| crystal | symmetry | method | colour CIELAB (L*) | colour CIELAB (a*) | colour CIELAB (b*) | colour CIELAB (C*) |
|---|---|---|---|---|---|---|
| Pd7Sb3 | C2/m | r2SCAN meta-GGA | 78 | 1 | 6 | 6 |
| Fe5Si3 | Im-3m | r2SCAN meta-GGA | 79 | 3 | 2 | 3 |
| YCuAu4Ga2 | R-3m | r2SCAN meta-GGA | 84 | 7 | 8 | 10 |
| PrPdCd | P-62m | r2SCAN meta-GGA | 78 | 0.00 | 8 | 8 |
| TaWSi4 | C2/m | r2SCAN meta-GGA | 75 | -5 | 0.00 | 5 |
| Th2Ge | I4/mcm | r2SCAN meta-GGA | 84 | 0.00 | 0.00 | 0.00 |
| Sn2PSe | R-3m | r2SCAN meta-GGA | 86 | -5 | 1 | 5 |
| Zr4Ni | P-1 | r2SCAN meta-GGA | 81 | 0.00 | 3 | 3 |
| CaNiGaSi | R3m | r2SCAN meta-GGA | 73 | -4 | 7 | 8 |
| Co3Si | Pmmn | r2SCAN meta-GGA | 83 | 0.00 | 4 | 4 |
| Pd4Ag3Ga | I4/mmm | r2SCAN meta-GGA | 81 | 0.00 | 4 | 4 |
| Cu3ZnTe4 | P-43m | r2SCAN meta-GGA | 49 | 48 | 8 | 48 |
| YCu2Sb2 | Cmcm | r2SCAN meta-GGA | 77 | -3 | 4 | 5 |
| Li8HgGa2 | R-3m | r2SCAN meta-GGA | 92 | -12 | 35 | 37 |
| Mg8PdIn2 | I4/mmm | r2SCAN meta-GGA | 91 | 0.00 | -1 | 1 |
| TiNiB3 | Cmcm | r2SCAN meta-GGA | 78 | -1 | 4 | 5 |
| V2CuAl | P4/mmm | r2SCAN meta-GGA | 79 | -2 | -1 | 2 |
| Y3Ir2Ga7 | Cmmm | r2SCAN meta-GGA | 81 | -2 | 9 | 9 |
| Hf3TiFe4 | P4/mmm | r2SCAN meta-GGA | 77 | 0.00 | -2 | 2 |
| Mg5Au4Al | P4/mmm | r2SCAN meta-GGA | 95 | -1 | 1 | 1 |
| Y2Se | Cmcm | r2SCAN+rVV10 | 68 | -2 | 7 | 7 |
| BaMgAlGe2 | I-4m2 | r2SCAN meta-GGA | 75 | -1 | -5 | 5 |
| TiCu2P | I41/amd | r2SCAN meta-GGA | 78 | 0.00 | 4 | 4 |
| Sc2MgIr5B2 | P4/mbm | r2SCAN meta-GGA | 77 | -2 | 3 | 4 |
| Ca2MgPt3Zn4 | P-4m2 | r2SCAN meta-GGA | 85 | -2 | 8 | 8 |
| LaMg4In15 | P4/mmm | r2SCAN meta-GGA | 94 | 0.00 | 1 | 1 |
| NbRuB | P-62m | r2SCAN meta-GGA | 79 | 3 | -1 | 3 |
| Mg2PtIn | P63/mmc | r2SCAN meta-GGA | 80 | -6 | 9 | 11 |
| Co4PdS8 | C2/m | r2SCAN meta-GGA | 73 | 0.00 | -2 | 2 |
| Sc3RuGa2 | P4/mmm | r2SCAN meta-GGA | 80 | -1 | 3 | 4 |
| MgPtCuGa | F-43m | r2SCAN meta-GGA | 75 | 28 | 8 | 29 |
| ScPt2Au | P4/mmm | r2SCAN meta-GGA | 85 | -1 | -3 | 3 |